Task: estimate the PBEsol on HSE06 geometries result for a B monovacancy (V_B) in c-BN (charge -1, spin 1, about Cs symmetry, nucleus: B with 4 N at 1.51 to 1.60 Å, 3.04 Å from the atom with the most spin, mean of 2 alike) (remark: not a gapped ground state in this method).
Answer: isotropic ¹¹B hyperfine coupling constant -3.44 MHz, A_dip(¹¹B) (A∥ = A_iso + 2A_dip) 0.99 MHz, ¹¹B quadrupolar coupling constant C_Q -0.73 MHz and net spin within the atom's Voronoi cell 0.003 electrons